Task: estimate the DFT (r2SCAN) result for Sr$_2$MgAu (Amm2, #38).
Answer: worst-axis resistivity scaling figure of merit ρ$_0$ × λ 31.3 ×10⁻¹⁶ Ω m²